## (CH3)3CNH2* on Mo(110) with C5H5 preadsorbed at 2.3 nm⁻², slab area 1.75 × 10⁻¹⁴ cm² per cell
RPBE//rev-vdW-DF2 results
remark: the same calculation in rev-vdW-DF2 missed its lab check on clean surfaces
chemisorption or physisorption energy (negative if bound): 0.40 eV

## C2H4 on the Al/Rh-terminated (110) surface of RhAl at an initial AlCl coverage of 5.9 nm⁻², slab area 1.01 × 10⁻¹⁴ cm² per cell
r2SCAN+rVV10//rev-vdW-DF2 results
remark: the same calculation in rev-vdW-DF2 missed its lab check on clean surfaces
chemisorption or physisorption energy (negative if bound): -0.62 eV
adsorption energy penalty vs. the clean surface (positive = weaker binding): 0.65 eV